[ωB97M-V/SMD//B3LYP-D4 with no outer waters] [Ru(C4H5O4)(OH)(H2O)4]+ (solvent: water), octahedral, doublet, ligand bound by 1 carboxyl O, protonated at carboxyl O; ligand, in any protonation state: succinate: Ru-O(carboxyl) bond order (Wiberg) = 0.40, WBO(Ru–OH) = 0.76, smallest Ru–O(water) Wiberg bond index (WBI) = 0.28, maximum ruthenium–water bond order (Wiberg) = 0.39
[ωB97M-V/SMD//B3LYP-D4 with no outer waters] aqueous species Ru(C6H12NO4)(H2O)2²⁺, octahedral, doublet, ligand bound by 2 alcohol OH, 1 amine N and 1 carboxyl O, protonated at coordinated alcohol O ×2; ligand, in any protonation state: bicinate: Ru-O(carboxyl) bond order (Wiberg) = 0.55, Wiberg bond order from Ru to the ligand's alcohol OH = 0.40, Wiberg bond index between Ru and the amine N of the ligand = 0.49, smallest Ru–O(water) Wiberg bond index (WBI) = 0.27, maximum ruthenium–water bond order (Wiberg) = 0.30
[ωB97M-V/SMD//B3LYP-D4 with no outer waters] aqueous species Ru(C6H4NO2)(H2O)4²⁺, octahedral, doublet, ligand bound by 1 carboxyl O and 1 ring N; ligand, in any protonation state: picolinate: Ru-O(carboxyl) bond order (Wiberg) = 0.55, ligand ring N–Ru Wiberg bond order = 0.48, smallest Ru–O(water) Wiberg bond index (WBI) = 0.27, maximum ruthenium–water bond order (Wiberg) = 0.39